{"compound": "Hg2Zn3Se5", "space_group": "Cm", "system": "Fe substituting for Zn (site 1 of 3), 1 in 9", "method": "PBEsol+SOC", "remark": "doubtful: the moment doesn't fit the electron count, so bands are partly filled on this k-mesh", "net spin moment of the cell [μB]": 4.207, "largest spin moment on one atom [μB]": 3.312, "largest orbital moment on one atom, in size [μB]": 0.114}
{"compound": "chalcopyrite copper gallium sulfide", "system": "Au_{Ga}, 1-in-8 replacement", "method": "mBEEF", "remark": "doubtful: the moment doesn't fit the electron count, so bands are partly filled on this k-mesh", "net spin moment of the cell [μB]": 0.593, "largest spin moment on one atom [μB]": 0.051}
{"compound": "Al2InC", "space_group": "P63/mmc", "system": "Zn_{In}, 1-in-8 replacement", "method": "PBEsol", "density of states within about 0.4 eV of the Fermi level [states/eV per atom]": 0.194}
{"compound": "germanium ditelluride (GeTe2)", "space_group": "C2/c", "system": "(001) facet, 11.5 Å thick film", "method": "PBEsol", "surface energy [J/m2]": 0.37}
{"compound": "ordered Na0.5Li0.5BeP", "space_group": "P-3m1", "system": "Al_{Be}, 1-in-8 replacement", "method": "r²SCAN", "remark": "doubtful", "net spin moment of the cell [μB]": 0.000, "largest spin moment on one atom [μB]": 0.000}
{"compound": "Ir4YCa", "space_group": "F-43m", "system": "Sr_{Y}, 1-in-4 replacement", "method": "r²SCAN", "substitution energy [eV]": 1.69}
{"compound": "NiCo5Rh", "space_group": "R3m", "system": "(11-20) facet, 5.0 Å thick film", "method": "PBEsol", "surface energy [J/m2]": 2.70}
{"compound": "Cd5STe3Se", "space_group": "Pm", "method": "PBEsol", "energy of mixing from Cd5STe4 and Cd5SSe4 in the Cm structure [meV/atom]": 6.921}
{"compound": "MnY2AsO8", "space_group": "I-4m2", "system": "(100) facet, 7.1 Å thick film", "method": "r²SCAN+rVV10", "largest spin moment on one atom [μB]": 1.499}
{"compound": "AlGa5InSb7", "space_group": "Cm", "system": "V_{Sb}⁰ (site 6 of 7), 28-atom supercell, referenced to the pure elements", "method": "r²SCAN", "formation energy [eV]": 3.19}
{"compound": "BaPb2C2O6F2", "space_group": "R-3m", "system": "In substituting for Pb, 1 in 8", "method": "DD-r²SCANH", "remark": "doubtful", "calculated widest gap near the Fermi level [eV]": 3.110}
{"compound": "ScAu2Zn2Ga", "space_group": "P-3m1", "system": "(11-20) surface, 4.5 Å film", "method": "HSE06", "work function [eV]": 4.14}